bare Co(0001), bis(cyclopentadienyl)cobalt adsorbed on a full inhibitor layer of acetylacetone (enol) (bound by Hacac → C5H7O2* + ½ H2; 2.7 per nm²), less one molecule per cell,, 1.47 nm² cell, gas at 10 Pa; transition-state theory on optB88-vdW//r2SCAN+rVV10 (remark: not checked against measurements; with estimated vibrations); log10 of the equilibrium site occupancy (fraction of sites) by the intact molecule at 250 °C, neglecting reactions -2.0
gas-phase dissociative ionization e⁻ + ZnEtF → ZnEt⁺ + F + 2 e⁻; B2GP-PLYP-D3(BJ)//ωB97X-D3(BJ) (remark: not checked against measurements); thermochemical threshold at 0 K 12.38 eV
Cs adatom on a free-standing 1H-MoS2 monolayer with a V_S2 column vacancy (top and bottom S of the same column missing); rev-vdW-DF2 on r2SCAN+rVV10 geometries (remark: not checked against measurements; assumes that the spin changes freely); ΔE‡ for passage through the sheet, relative to the landing site 8.78 eV
In_3 on clean TiN(100), minimum-energy configuration found, non-reacted with the surface; GGA-PBEsol (remark: the same calculation in r2SCAN+rVV10 missed its lab check); cluster binding energy per atom vs. separated adatoms on the surface (positive = bound) 0.49 eV; dissociation energy for loss of one atom as an isolated adatom 0.67 eV; cohesive energy per atom of the adsorbed cluster, including its bonding to the surface, vs. free atoms (positive = bound) 2.36 eV